Simulation summary

formula  symmetry  method  remark  formation enthalpy [eV per atom]  experiment
rhombohedral Ca6ZnCoTi2O12  #155  DFT-PBE  doubtful: it includes the strain energy of another functional's geometry  -2.84  -
rhombohedral nitrate of soda (NaNO3)  #160  DFT-PBEsol  -  -1.03  NaNO3 (R-3c): formation enthalpy = -467.9 kJ/mol (298 K)
cubic Sm3Fe6Ge2  #229  DFT-PBE  -  -0.20  -
monoclinic CoPdNi2Ge4  #6  DFT-PBEsol  -  -0.39  -
hexagonal NbMoSe2S2  #187  PET-MAD-S 1.6 (machine-learned potential)  doubtful: it includes the strain energy of another functional's geometry  -0.93  -
tetragonal La2AgCuGe4  #115  DFT-PBE  -  -0.38  -
hexagonal Ti6BSi2  #189  DFT-r2SCAN  -  -0.71  -
orthorhombic GaAl2N3  #63  DFT-PBE  -  -0.91  -